{"formula": "Ca6SiCO2", "sg": "Fm-3m", "xc": "PBEsol", "energy of formation [eV per atom]": -1.24}
{"formula": "BaMg4Y", "sg": "P-6m2", "xc": "PBEsol", "energy of formation [eV per atom]": -0.03}
{"formula": "iron monoselenide", "sg": "P4/nmm", "xc": "LDA", "remark": "doubtful: it includes the strain energy of another functional's geometry", "energy of formation [eV per atom]": -0.20, "experiment": "formation enthalpy = -0.358 eV/atom (298 K)"}
{"formula": "HfSnSiGeO8", "sg": "I-4", "xc": "MACE-MPA-0 (machine-learned potential)", "energy of formation [eV per atom]": -2.47}